DFT results

With PBEsol, we obtain for the (10-10) surface of Mg5Y in R32 (8.0 Å film) a surface energy γ of 0.86 J/m2.
Calculations on the (110) IrRh2Pt surface in P4/mmm (3.8 Å film) with r²SCAN yield a surface energy γ of 2.64 J/m2.
With PBEsol, we obtain for the (101) Sc2HfRu3 surface in P4/mmm (6.0 Å film) a surface energy γ of 2.55 J/m2.
Calculations on the (110) surface of Ta2VFe in P4/mmm (6.5 Å film) with r²SCAN (remark: doubtful: it includes the strain energy of another functional's geometry) yield a surface energy γ of 2.67 J/m2.
With r²SCAN, we obtain for the (010) Ru3CuAl8 surface in Immm (12.5 Å film) a surface energy γ of 1.68 J/m2.
Calculations on the (100) surface of SrRh2Sn2 in I4/mmm (8.8 Å film) with OFR2 (remark: doubtful: it includes the strain energy of another functional's geometry) yield a surface energy γ of 1.17 J/m2.
Calculations on the (100) VNiSi surface in Pnma (8.9 Å film) with PBEsol+SOC yield a surface energy γ of 3.23 J/m2.
With PBEsol, we obtain for the (100) surface of TaPd8 in I4/mmm (4.1 Å film) a surface energy γ of 2.14 J/m2.